DFT results

[rev-vdW-DF2 with HSE06 band edges] C in Fd-3m, platinum interstitial (Pt_i), with the pure elements as reservoirs (remark: a lower state may be missing; not converged with the cell's size; not checked against measurements): ΔHf (EF = E_VBM + Eg/2) = 22.94 eV, defect charge state q (EF at midgap) = 0.00 e
[ωB97M-V//ωB97X-D3(BJ)] gaseous Ru(PF3)2, name: bis(trifluorophosphine)ruthenium (remark: a ground state's spin is unsure): ground-state 2S + 1 value = 3
[r²SCAN+rVV10] free-standing brookite TiO2(001) slab with 6 cation layers, indexed on a 9.2 × 5.4 × 5.1 Å cell, with 1 H2O taken up on each face per 50 Å² cell (remark: not checked against measurements): average net cation charge from Bader analysis in cation layer 1 from the surface, mean of both surfaces = 2.30 e, average net cation charge from Bader analysis in cation layer 2 from the surface, mean of both surfaces = 2.34 e, average net cation charge from Bader analysis in cation layer 3 from the surface, mean of both surfaces = 2.35 e
[ωB97M-V//ωB97X-D3(BJ)] gas-phase Si(OCH3)3(CH2CH2CH3)···SiH3NHSiH3 reactant complex leading to Si(OCH3)2(N(SiH3)2)(CH2CH2CH3) + CH3OH, singlet; second reactant: a molecular model of an imide bridge; surface modeled: silicon nitride (remark: not checked against measurements): enthalpy change from the free reactants at 298 K = -31.0 kJ mol⁻¹
[ωB97X-D3(BJ)] gaseous SiFClI⁺, singlet, cation of: chlorofluoroiodosilyl radical: harmonic frequency 1 of 6 (lowest to highest) = 144 cm⁻¹, harmonic frequency 2 of 6 (lowest to highest) = 229 cm⁻¹, harmonic frequency 3 of 6 (lowest to highest) = 249 cm⁻¹, harmonic frequency 4 of 6 (lowest to highest) = 396 cm⁻¹, harmonic frequency 5 of 6 (lowest to highest) = 724 cm⁻¹, harmonic frequency 6 of 6 (lowest to highest) = 1039 cm⁻¹
[PBEsol (partly with r²SCAN force constants) + T-matrix and Boltzmann transport] zinc-blende InP in F-43m, Mo on In's site, charge +1, 2 unpaired electrons, no free-carrier scattering, 1e20 defects/cm³ (remark: the same calculation in r2SCAN missed its lab check on dopants that give free carriers; leaves out scattering by the defect's spin or reorientation): mean phonon-defect scattering rate τ⁻¹ at 0.5 THz from the mass perturbation VM alone = 0.0016 ns⁻¹, mean phonon-defect scattering rate τ⁻¹ at 1 THz from the mass perturbation VM alone = 0.039 ns⁻¹, mean phonon-defect scattering rate τ⁻¹ at 1.5 THz from the mass perturbation VM alone = 0.49 ns⁻¹, mean phonon-defect scattering rate τ⁻¹ at 2 THz from the mass perturbation VM alone = 3.4 ns⁻¹, mean phonon-defect scattering rate τ⁻¹ at 3 THz from the mass perturbation VM alone = 0.77 ns⁻¹
[rev-vdW-DF2] the reaction CH3CH(CH3)O* → CH3CHCH3* + O* on Al-terminated γ-TiAl(110) (remark: not checked against measurements): reaction energy with each species adsorbed separately = -0.85 eV
[RPBE//rev-vdW-DF2] elementary step SiHN(CH3)2* + * → SiN(CH3)2* + H* on NbSi2(10-12) with Si termination (remark: not checked against measurements): reaction energy with each species adsorbed separately = -0.58 eV